formula  symmetry  case  theory  remark  average volume per atom [A^3/atom]
InGa3AlSb5  Cm  uniaxial strain ∥ [1-100]: -1.5%  PBEsol  -  30
TlSe-type InGaSe2  I4/mcm  +3.6% biaxial strain in the (001) plane  PET-OMat-S (machine-learned potential)  -  28
Sb2AsTe  R-3m  -  TM  -  27
CaIr2In2  I4/mmm  started as Fmmm  MACE-MPA-0 (machine-learned potential)  -  22
LuWO4  C2/c  -  PBEsol  -  12
Mn2SeTe  Pmmn  +3% biaxial strain in the (001) plane  PBEsol  not the ground state  20
Zr2FeZn3  P63/mmc  -  MACE-MPA-0 (machine-learned potential)  -  16
MgPt5Pd2  I4/mmm  -  SOGGA11  -  15
SnSb2O6  C2/c  -0.8% (001) biaxial strain  MACE-MPA-0 (machine-learned potential)  -  13
Hf3Co6B3Si2Ge  Fmm2  -  HISS  -  11
Ni2Co3Cu3Al2  Pm  -  PBEsol  -  11
Al6P4SbAs  C222  -  GFN1-xTB (tight binding)  -  22